DFT results

Crystal, System, Functional, Remark, d_min(Al_ads-Zn_surf) [Å], d_min(C_ads-Zn_surf) [Å], d_min(Al_ads-O_surf) [Å], Largest change in aluminum-carbon bond length on adsorption [Å], Largest change in carbon-hydrogen bond length on adsorption [Å]
"AlMe3 adsorbed on hydroxylated wurtzite ZnO(0001), with 5.6 bridging OH per nm²", "coverage 0.92 per nm², intact", r2SCAN+rVV10, "partly dissociated, with a bond stretched by over 18%; the slab has an unscreened polarization field; at best metastable, as a reacted form is lower in r2SCAN+rVV10; a bond of the surface opens", 2.80, 2.08, 1.86, 0.363, 0.010